Compound & Symmetry & System & Functional & Result \\
\hline
Hg4SiGe3Te4 & P3m1 & - & DFT-HSE06 & N(E) within ~0.4 eV of E$_F$ 0.189 states/eV per atom \\
Sn$_2$SiC & P3m1 & - & DFT (LDA) & N(E) within ~0.4 eV of E$_F$ 0.206 states/eV per atom \\
Ni$_4$Au & C2/m & - & HSEsol & N(E) within ~0.4 eV of E$_F$ 0.304 states/eV per atom; spin polarization near E$_F$ -33.78 %; maximum site-projected spin moment 1.102 μ_B \\
Y$_6$AsPS$_4$ & C2/m & - & r²SCAN+D3(BJ) & N(E) within ~0.4 eV of E$_F$ 0.358 states/eV per atom; excess enthalpy over a mechanical mixture of P-3m1 Y$_3$AsS$_2$ and P-3m1 Y$_3$PS$_2$ 0.883 meV per atom \\
Ba10CaLa & I4/mmm & -2% biaxial strain in the (100) plane & DFT-HSE06 & N(E) within ~0.4 eV of E$_F$ 1.243 states/eV per atom; E$_{strain}$ 3.173 meV per atom; average in-plane stress (σ$_{xx}$ + σ$_{yy}$)/2 (tensile > 0) -0.397 GPa \\
Hf$_2$SnVSe$_8$ & P3m1 & - & vdW-DF-cx & N(E) within ~0.4 eV of E$_F$ 0.315 states/eV per atom; spin polarization near E$_F$ 60.58 %; maximum site-projected spin moment 1.348 μ_B \\
Ca$_2$Co$_4$B$_4$ON & Cmmm & +2.4% strain along the [100] axis, no transverse cell relaxation & r²SCAN+rVV10 & N(E) within ~0.4 eV of E$_F$ 0.515 states/eV per atom; E$_{strain}$ 6.519 meV per atom; uniaxial tensile stress (negative in compression) 8.161 GPa \\
Ta$_5$Al & Cmmm & - & DFT (LDA) & N(E) within ~0.4 eV of E$_F$ 0.972 states/eV per atom \\